DFT results

[ωB97M-V/SMD//B3LYP-D4 with 12 explicit outer waters] [Ce(HPO4)(H2PO4)(H2O)4]⁰(aq), pentagonal bipyramidal, doublet, ligand bound by 3 phosphoryl O, protonated at phosphoryl O ×3; ligand, in any protonation state: phosphate: total intrinsic atomic orbital charge on the outer waters = 0.08 e
[ωB97M-V/SMD//B3LYP-D4 with 12 explicit outer waters] aqueous [Fe(C3H4N2)3(H2O)3]³⁺, octahedral, sextet, ligand bound by 3 ring N, protonated at ring N ×3; ligand, in any protonation state: imidazole: total intrinsic atomic orbital charge on the outer waters = 0.63 e